Computed values

Compound & Space group & Case & Functional & Result \\
\hline
GaY2La3Se4 & Cm, #8 & - & PET-OMAD-S (machine-learned potential) & ΔE_f -1.6 eV/atom \\
tavorite-type FeLiSO4F & - & point defect Te_S, substitution level 1/4 & DFT (r2SCAN) & length of lattice vector a 5.673 angstrom; b lattice parameter 5.374 angstrom; lattice constant c 7.229 angstrom; mean dopant-site bond length (CN = 4) 1.961 angstrom; relative variation of the volume per atom 6.273 % \\
CuP2O4H4 & P21/c & - & LDA+U & largest atomic spin magnetic moment 0.678 μB \\
TaLaBa2O6 & R-3, #148 & point defect Hf_La, substitution level 1/4 & hybrid DFT (HSE06) & calculated widest DOS gap near the Fermi level E_F 4.596 eV; calculated energy gap between occupied and unoccupied states 0.000 eV \\